We ran DFT-LDA on CsKNO8Br in I-4m2, tetragonal (on the lattice of CsKNO8I) (remark: doubtful: the average over energy may be far from the value at the Fermi level itself, and can even change the other way) and found that its electronic DOS in a window of about ±0.4 eV centered on the Fermi energy is 0.633 states/eV per atom. We ran rev-vdW-DF2 on Al2B4N3P3 in P3m1, trigonal (remark: doubtful: the average over energy may be far from the value at the Fermi level itself, and can even change the other way) and found that its electronic DOS in a window of about ±0.4 eV centered on the Fermi energy is 0.285 states/eV per atom. When In6PAs2Sb3 in Cm, monoclinic (-0.5% biaxial strain in the (100) plane) is calculated with r²SCAN+rVV10, the electronic DOS in a window of about ±0.4 eV centered on the Fermi energy is 0.392 states/eV per atom. We ran r2SCAN meta-GGA on IrCu3Al8 in C222 and found that its electronic DOS in a window of about ±0.4 eV centered on the Fermi energy is 0.345 states/eV per atom. When TiMo2NbS8 in P3m1, trigonal is calculated with optB88-vdW, the electronic DOS in a window of about ±0.4 eV centered on the Fermi energy is 0.285 states/eV per atom. When Mn2SSe in R-3m (spins ferromagnetic) is calculated with DFT (PBE), the electronic DOS in a window of about ±0.4 eV centered on the Fermi energy is 0.545 states/eV per atom, the spin polarisation in the vicinity of the Fermi level is -11.42 % and the maximum atom-resolved spin moment is 4.032 μB. When NbMo3S7Se in P3m1, trigonal (-1% biaxial strain in the (0001) plane) is calculated with BLYP, the electronic DOS in a window of about ±0.4 eV centered on the Fermi energy is 0.193 states/eV per atom. We ran PBE+D3(BJ) on PtP2 in P-3m1, trigonal and found that its electronic DOS in a window of about ±0.4 eV centered on the Fermi energy is 0.370 states/eV per atom.